DFT results

- gas-phase oxidative addition Rh(EtCp)(CO) + CH3OH → RhH(CH3O)(EtCp)(CO): ωB97X-D3(BJ) oxygen–hydrogen distance across the broken bond in the product 2.48 Å, Mayer bond index for the cleaved O-H bond in the product 0.00, interatomic distance R(Rh-O) of the newly created bond in the product 2.00 Å, MBO(Rh–O) for the new bond in the product 0.69, interatomic distance R(Rh-H) of the newly created bond in the product 1.54 Å, MBO(Rh–H) for the new bond in the product 0.86